Calculated properties

HfZrO4 (space group No. 7), point defect Si(Hf), net spin 1 μB at charge +1 and 0 μB at charge 0
functional: DFT-r2SCAN
remark: it has rearranged away from the named sites; from an extrapolated curve; such barriers missed their lab check, and real ones can be far lower
nonradiative electron capture barrier in the Marcus approximation, charge state +1 before capture: 1.61 eV

hexagonal La2O3 (space group No. 164), (H(i)–Si(La)) defect complex, charge +1, spin 1/2, about C1 symmetry, nucleus: La with 7 O at 2.40 to 2.85 Å, 3.84 Å from the atom with the most spin
functional: PBEsol on HSE06 geometries
remark: hardly checked against measurements for such a metal; this charge is never the stable one; probably depends on the cell's size; the orbital term is left out, and may be large; the isotropic part lacks core polarization
A_iso(¹³⁹La): 39.3 MHz
lanthanum-139 axial hyperfine parameter b (with A∥ = a + 2b): 10.7 MHz